Computed values

FeAu7 (I4/mmm), copper on the iron site, 1 in 4; PBEsol; substitution energy -0.94 eV
(100) Cd2SeS surface (Pmn2_1), 6.4 Å film; PBE; ionization potential 5.78 eV
Al2In2PAs2Sb (Pmm2); PBEsol+D3(BJ); formation energy -0.18 eV/atom
NaAs (P212121), (100) surface, 14.8 Å film; SevenNet-0 (machine-learned potential); surface energy 0.29 J/m2
(001) delta-TiN surface, 10.5 Å film; LDA (remark: doubtful: it includes the strain energy of another functional's geometry); surface energy 1.79 J/m2
In2Al3As5 (Cm), neutral vacant indium site (site 2 of 2), 30-atom cell, from the pure elements; PBEsol (remark: doubtful); formation energy 2.93 eV
(010) Ga3P2As surface (Imm2), 17.8 Å film; PET-OMat-S (machine-learned potential); surface energy 0.72 J/m2
VTaS4 (Cmmm); PBEsol; theoretical band gap 0.00 eV
ZnSiAs2 (R3m), Ga substituting for Zn, 1 in 7; r2SCAN; density of states within about 0.4 eV of the Fermi level 0.145 states/eV per atom
(010) AgAlSSe surface (Cc), 8.3 Å film; PBE; mean distance to the nearest neighbour 2.372 Å; distance between the film's outermost nuclei 7.426 Å; shortest distance between two atoms 2.263 Å
w-BN (P63mc), (11-20) surface, 6.4 Å film; PBEsol; mean distance to the nearest neighbour 1.491 Å; distance between the film's outermost nuclei 5.010 Å; shortest distance between two atoms 1.414 Å
Ge2C3Si3 (P3m1); rev-vdW-DF2; volume 14.1 Å³/atom
GaBAsSb (R3m), neutral antimony antisite on the gallium site, 28-atom cell, from the pure elements; PBEsol; formation energy 2.65 eV
(11-20) TiSi3C4 surface (P3m1), 4.7 Å film; HSE06; ionization potential 4.96 eV
(110) body-centered cubic Mo surface, 6.7 Å film; PBE; density of states within about 0.2 eV of the Fermi level 1.008 states/eV per atom
HfTiSi4 (F222); PET-OMat-S (machine-learned potential); volume 15.3 Å³/atom
W5Ge2Si8 (C2/m), tantalum on the tungsten site (site 3 of 3), 10% Ta; PBE; density of states within about 0.4 eV of the Fermi level 0.205 states/eV per atom
YSc2In3N6 (Cm), neutral scandium antisite on the indium site (site 1 of 3), 24-atom cell; HSE06+D3(BJ); theoretical widest gap near the Fermi level 2.480 eV; theoretical gap between filled and empty levels 2.480 eV
(100) GeSiO4 surface (Cmmm), 15.2 Å film; PBEsol+D3; theoretical smallest direct gap 2.854 eV
(111) fcc Ni surface, 6.1 Å film; LDA (VWN) (remark: doubtful); magnetic moment 0.65 μB/atom
(100) FeCoNi surface (I4mm), 3.7 Å film; PBEsol; mean distance to the nearest neighbour 2.321 Å; distance between the film's outermost nuclei 2.355 Å; shortest distance between two atoms 2.198 Å
TiGeO4 (I41/a), (001) surface, 10.2 Å film; LDA; electron affinity 4.90 eV
Pb2TeS (P4/mmm), (110) surface, 6.3 Å film; PBEsol; electron affinity 3.61 eV
molysite (FeCl3) (R-3), two-dimensional crystal, 2 layers; optB88-vdW (remark: not the ground state); magnetic moment 1.25 μB/atom